Hf<sub>2</sub>NbC<sub>2</sub>N [Imm2] was studied in r2SCAN meta-GGA, where its DOS near E<sub>F</sub> (about ±0.2 eV) equals 0.275 states/eV per atom.

Within DFT (PBEsol), MgLa2FeO6 [C2/m] (at 2 GPa) is found to have a DOS near E<sub>F</sub> (about ±0.2 eV) of 0.525 states/eV per atom, a spin polarization around the Fermi energy of -100 % and a largest local magnetic moment (spin contribution) of 1.658 μB.

Within DFT (PBEsol), Ba<sub>2</sub>YZrO<sub>6</sub> [C2/m] (+2.25% biaxial strain in the (010) plane, other dimensions held) is found to have a DOS near E<sub>F</sub> (about ±0.2 eV) of 1.035 states/eV per atom, an energy difference ΔE with respect to the unstrained lattice of 12.91 meV atom⁻¹ and an average in-plane stress (tensile positive) of 5.980 GPa.

Within DFT-LDA, TaRe2S4Se2 [P3m1] is found to have a DOS near E<sub>F</sub> (about ±0.2 eV) of 0.738 states/eV per atom.